TPSS gives the (010) SrN<sub>6</sub> surface (Fddd, #70) (11.5 Å thick film) an E<sub>vac</sub> − E<sub>CBM</sub> of 1.88 eV. HSE06+SOC gives a (100) slab of KMnCl<sub>3</sub> (potassium manganese chloride) (P4/mbm, #127) (3.4 Å thick film) (remark: not the ground state) an E<sub>vac</sub> − E<sub>CBM</sub> of 2.45 eV. DFT-r2SCAN gives a 2D form of VCl<sub>3</sub> (vanadium(III) chloride) (P-31m, #162) (1-layer) an E<sub>vac</sub> − E<sub>CBM</sub> of 6.11 eV. DFT (LDA) gives a (110) surface slab of PbZrF<sub>6</sub> (lead hexafluorozirconate) (~9 Å thick, outermost F replaced by Br) an E<sub>vac</sub> − E<sub>CBM</sub> of 3.90 eV. DFT-PBEsol predicts that the (11-20) surface of LaCu2InO4 (P-3m1) (7.2 Å film) has an E<sub>vac</sub> − E<sub>CBM</sub> of 3.45 eV. DFT-HSE06 predicts that a (110) surface slab of PbSbO<sub>2</sub>I (thickness: approx. 11 Å, indexing: ordered cell, substitution: Cl for outermost I) has an E<sub>vac</sub> − E<sub>CBM</sub> of 2.95 eV. EV93 gives a 2D form of Mg<sub>2</sub>VI<sub>6</sub> (C2/m, #12) (2-layer slab) an E<sub>vac</sub> − E<sub>CBM</sub> of 2.93 eV. AM05 gives a (100) surface slab of YInGaN<sub>3</sub> (thickness: approx. 11 Å, indexing: ordered cell, substitution: P for outermost N) an E<sub>vac</sub> − E<sub>CBM</sub> of 5.34 eV. DFT-PBEsol predicts that the (11-20) MgHg<sub>3</sub>S<sub>3</sub>Se surface (R3m, #160) (8.3 Å thick film) has an E<sub>vac</sub> − E<sub>CBM</sub> of 4.60 eV. DFT (LDA) gives the (11-20) ordered AlP<sub>0.75</sub>As<sub>0.25</sub> surface (P3m1, #156) (5.8 Å thick film) an E<sub>vac</sub> − E<sub>CBM</sub> of 4.67 eV. HISS predicts that the (001) NaRuBi<sub>2</sub>O<sub>6</sub> surface (P2<sub>1</sub>/c, #14) (12.0 Å thick film) (remark: not the ground state; doubtful: this k-mesh is coarse for a metal) has an E<sub>vac</sub> − E<sub>CBM</sub> of 3.53 eV. DFT-PBEsol gives the (010) surface of ZnVO3 (Cmcm) (20.3 Å film) an E<sub>vac</sub> − E<sub>CBM</sub> of 4.68 eV. DFT-PBEsol predicts that the (311) antifluorite lithium oxide surface (9.7 Å thick film) has an E<sub>vac</sub> − E<sub>CBM</sub> of 1.49 eV. HISS gives the (11-20) surface of KNaPH (P3m1) (14.9 Å film) an E<sub>vac</sub> − E<sub>CBM</sub> of 1.53 eV. DFT-r2SCAN predicts that the (11-20) surface of Ba2AuCuAs2 (P-6m2) (8.8 Å film) has an E<sub>vac</sub> − E<sub>CBM</sub> of 2.61 eV. rev-vdW-DF2 gives a 2D form of Sn<sub>2</sub>O<sub>3</sub> (tin sesquioxide) an E<sub>vac</sub> − E<sub>CBM</sub> of 3.58 eV. DFT-HSE06 predicts that the (001) SrPb<sub>2</sub>F<sub>6</sub> surface (Immm, #71) (6.2 Å thick film) has an E<sub>vac</sub> − E<sub>CBM</sub> of 1.70 eV. DFT-r2SCAN predicts that the (010) LaO<sub>2</sub> surface (C2/m, #12) (6.1 Å thick film) has an E<sub>vac</sub> − E<sub>CBM</sub> of 0.87 eV. DFT-HSE06 predicts that the (010) surface of Sr2CeIrO6 (P21/c) (8.8 Å film) (remark: doubtful) has an E<sub>vac</sub> − E<sub>CBM</sub> of 4.01 eV. r²SCAN+D3(BJ) predicts that a 2D form of ZrSe<sub>2</sub>Br<sub>2</sub> (P-1, #2) (1-layer) has an E<sub>vac</sub> − E<sub>CBM</sub> of 4.38 eV. LAK predicts that a (110) slab of perite (PbBiO<sub>2</sub>Cl) (20.4 Å thick film) has an E<sub>vac</sub> − E<sub>CBM</sub> of 2.71 eV. DFT-r2SCAN gives the (11-20) surface of FrLuSe2 (R-3m) (8.2 Å film) an E<sub>vac</sub> − E<sub>CBM</sub> of 1.87 eV. DFT-HSE06 gives the (100) AcHO<sub>2</sub> surface (P2<sub>1</sub>/m, #11) (13.0 Å thick film) an E<sub>vac</sub> − E<sub>CBM</sub> of 1.06 eV. DFT-r2SCAN gives the (11-20) surface of NaGaSi (P63/mmc) (8.2 Å film) an E<sub>vac</sub> − E<sub>CBM</sub> of 3.64 eV. rev-vdW-DF2 gives a 2D form of WMoSSe<sub>3</sub> (Pm, #6) (1-layer) (remark: doubtful) an E<sub>vac</sub> − E<sub>CBM</sub> of 4.20 eV. DFT-PBEsol gives a (010) surface slab of FrNa<sub>2</sub>Bi (thickness: approx. 8 Å, indexing: ordered cell, substitution: Li for outermost Na) an E<sub>vac</sub> − E<sub>CBM</sub> of 2.82 eV. HISS predicts that the (100) high-pressure uranium(VI) oxide surface (13.0 Å thick film) has an E<sub>vac</sub> − E<sub>CBM</sub> of 3.90 eV. N12 predicts that the (010) surface of MgCd2Se3 (Imm2) (6.4 Å film) has an E<sub>vac</sub> − E<sub>CBM</sub> of 3.73 eV. DFT-r2SCAN predicts that the (110) BeTlCl<sub>3</sub> surface (C2/m, #12) (13.5 Å thick film) has an E<sub>vac</sub> − E<sub>CBM</sub> of 2.44 eV. DFT-HSE06 gives the (001) scheelite-type gadolinium vanadate surface (8.5 Å thick film) an E<sub>vac</sub> − E<sub>CBM</sub> of 3.93 eV. WC predicts that the (010) BaSI surface (C2/m, #12) (6.4 Å thick film) has an E<sub>vac</sub> − E<sub>CBM</sub> of 2.15 eV. DFT (LDA) gives the (100) ordered Hg<sub>0.2</sub>Zn<sub>0.8</sub>Te surface (Imm2, #44) (8.7 Å thick film) an E<sub>vac</sub> − E<sub>CBM</sub> of 3.70 eV.